wet-chemical oxidation of the Si-Ge bond in native-oxide-capped SiGe (Si(OSiH<sub>3</sub>)<sub>3</sub>-GeH<sub>3</sub> cluster) by aqueous H<sub>2</sub>O<sub>2</sub>, 3 further explicit waters, etchant at 1 mol/L, multistep oxidation
functional: ωB97M-V/SMD//B3LYP-D4
remark: this method missed its lab check; ωB97M-V's barriers for Ge and SiGe are far above those from measured etch rates
effective activation Gibbs energy at 25 °C (maximum rise above the lowest preceding minimum, reactants included): 107.4 kJ/mol
log10 k (Eyring, per bond, k in s⁻¹, 25 °C, 1 M etchant): -6.0
log10 of the bimolecular Eyring rate constant per bond (L mol⁻¹ s⁻¹, 25 °C, dilute limit): -6.0

aqueous cleavage of the Ti-N bond of Ti(OOH)(OH)2-NHTi(OH)3 (a cluster model of titanium nitride in peroxide) by HO2⁻ (keeping its O-O bond), 3 further explicit waters, etchant at 1 mol/L, a path on which the metal first binds the new group
functional: r²SCAN-D4/SMD//B3LYP-D4
remark: this method missed its lab check; the metal has fewer neighbors than in many solids, so may react far more easily than its film; the metal may hold too few waters; ωB97M-V's barriers on metals are below measured ones; forms with a further bridge, which can be much lower, were left out
effective activation Gibbs energy at 25 °C (maximum rise above the lowest preceding minimum, reactants included): 22.7 kJ/mol
log10 k (Eyring, per bond, k in s⁻¹, 25 °C, 1 M etchant): 8.8

reaction of the F⁻ anion with In(OH)F(H<sub>2</sub>O)–OIn(OH)<sub>2</sub>(H<sub>2</sub>O) (model compound for In<sub>2</sub>O<sub>3</sub>) that cleaves the In–O linkage in water, 3 further explicit waters, etchant at 1 mol/L, a path on which the metal first binds the new group
functional: LC-ωPBE-D3(BJ)/SMD//B3LYP-D4
remark: this method missed its lab check; rough, as its top isn't a saddle; the metal has fewer neighbors than in many solids, so may react far more easily than its film; the metal may hold too few waters; ωB97M-V's barriers on metals are below measured ones; forms with a further bridge, which can be much lower, were left out
effective activation Gibbs energy at 25 °C (maximum rise above the lowest preceding minimum, reactants included): 32.6 kJ/mol
log10 k (Eyring, per bond, k in s⁻¹, 25 °C, 1 M etchant): 7.1

reaction of the F⁻ anion with Ge(OH)<sub>3</sub>–OGe(OH)<sub>3</sub> (model compound for GeO<sub>2</sub>) that cleaves the Ge–O linkage in water, 3 further explicit waters, etchant at 1 mol/L, associative path
functional: ωB97M-V/C-PCM//B3LYP-D4
remark: this method missed its lab check
effective activation Gibbs energy at 25 °C (maximum rise above the lowest preceding minimum, reactants included): 62.3 kJ/mol
log10 k (Eyring, per bond, k in s⁻¹, 25 °C, 1 M etchant): 1.9

aqueous-phase reaction of HF and H<sub>3</sub>O⁺ with the Si cluster model Si(SiH<sub>3</sub>)F<sub>2</sub>-SiH<sub>3</sub> that breaks the Si–Si bond, 3 further explicit waters, etchant at 1 mol/L, its parts already together, an alternative to the lowest path found, direct path with no adduct
functional: ωB97M-V/SMD//B3LYP-D4
remark: this method missed its lab check
effective activation Gibbs energy at 25 °C (maximum rise above the lowest preceding minimum, reactants included): 115.0 kJ/mol

the aqueous cleavage of the W-O bond of WO2(OH)-OWO2OH (a cluster model of WO3) by HF2⁻ with NH4⁺, 3 further explicit waters, etchant at 1 mol/L, its parts already together, an alternative to the lowest path found, a path on which the metal first binds the new group
functional: ωB97M-V/SMD//B3LYP-D4
remark: this method missed its lab check; the metal has fewer neighbors than in many solids, so may react far more easily than its film; the metal may hold too few waters; ωB97M-V's barriers on metals are below measured ones; forms with a further bridge, which can be much lower, were left out
effective activation Gibbs energy at 25 °C (maximum rise above the lowest preceding minimum, reactants included): 51.2 kJ/mol

the aqueous cleavage of the Ge-H bond of GeH(GeH3)2-H (a cluster model of germanium) by F⁻, 4 further explicit waters, etchant at 1 mol/L, direct path with no adduct
functional: r²SCAN-D4/SMD//B3LYP-D4
remark: this method missed its lab check; ωB97M-V's barriers for Ge and SiGe are far above those from measured etch rates
effective activation Gibbs energy at 25 °C (maximum rise above the lowest preceding minimum, reactants included): 151.3 kJ/mol
log10 k (Eyring, per bond, k in s⁻¹, 25 °C, 1 M etchant): -13.7

the aqueous cleavage of the Ge-H bond of Ge(GeH3)3-H (a cluster model of germanium) by OH⁻, 3 further explicit waters, etchant at 1 mol/L, direct path with no adduct
functional: PBE0-D3(BJ)/SMD//B3LYP-D4
remark: this method missed its lab check; rough, as its top isn't a saddle; ωB97M-V's barriers for Ge and SiGe are far above those from measured etch rates
effective activation Gibbs energy at 25 °C (maximum rise above the lowest preceding minimum, reactants included): 130.8 kJ/mol
log10 k (Eyring, per bond, k in s⁻¹, 25 °C, 1 M etchant): -10.1